DFT results

Crystal, Symmetry, Case, Theory, Result
Aurivillius-phase strontium bismuth tantalate, No. 36, arsenic substitutional on tantalum, r2SCAN meta-GGA, QTAIM charge of the As atom with the defect in the 0 charge state 2.85 e; QTAIM charge of the As atom with the defect in the -2 charge state 1.85 e
clean InP(111)A-(2×2) surface, -, "neutral As atom on P's site, surface supercell of 1.80 nm²", r2SCAN+rVV10, "Bader charge of the As atom (in the second atomic layer (a fourfold site)) -0.87 e; Bader charge of the As atom (in the second atomic layer (a threefold site)) -0.58 e; As Bader charge (4th atomic layer) -0.88 e; As Bader charge, sixth atomic layer -0.86 e"